Calculated properties

crystal; system; theory; remark; Al 2p3/2 binding energy shift relative to the substrate peak [eV]
hydroxylated α-Al2O3(0001) (15.3 bridging OH/nm²); "surface Al atom (bonded to 5 O; 1.4 Å below the adsorbate-free surface's top heavy atom) beside intact adsorbed BBr3, coverage 0.73 per nm²"; HSE06 ΔSCF on r2SCAN+rVV10 geometries; "its lab check passed, but had no case like this; a bond of the surface opens"; 0.47